Computed values

GFN1-xTB (tight binding) run on trigonal ordered Si0.5Ge0.125Sn0.375 [P3m1, No. 156], (0001) in-plane biaxial strain of +0.8% finished: E_strain = 1.051 meV atom⁻¹, average in-plane stress (tensile positive) = 0.873 GPa
DFT-PBEsol run on tetragonal Cu-Ti-Al compound CuTi4Al5 [P4/mmm, No. 123], under +2.25% shear between [001] and [110] finished: DOS near E_F (about ±0.2 eV) = 0.743 states/eV per atom, E_strain = 2.841 meV atom⁻¹, shear stress = 2.661 GPa
DFT-r2SCAN run on tetragonal Al-Ni compound Al3Ni4 [I4/mmm, No. 139] finished: density = 6.319 g/cc, nearest-neighbor distance averaged over all atoms = 2.411 Å, unit-cell parameter a = 2.961 Å, unit cell dimension c = 18.93 Å, average distance from the Al site to the atoms in its nearest-neighbour shell = 2.647 Å
DFT-HSE06 run on tetragonal Sr-Ca-Cd compound Sr4CaCd [P4/mmm, No. 123] finished: calculated band-gap energy = 0.0 eV
MS-B86bl run on CaCuOTe [P4/nmm] finished: heat of formation = -1.1 eV/atom
DFT-PBEsol run on URh2Ge2 [I4/mmm], +1.6% uniaxial strain along [100] finished: total magnetic moment per atom = 0.0 Bohr magnetons per atom
DFT-HSE06 run on hexagonal Zr-Au-Sn compound ZrAuSn [P6_3mc, No. 186] finished: calculated band-gap energy = 0.0 eV
mBJ run on cubic CSe2 [Pa-3, No. 205], at 3 gigapascals finished: orientationally averaged effective hole mass (harmonic average) = 0.876 m_0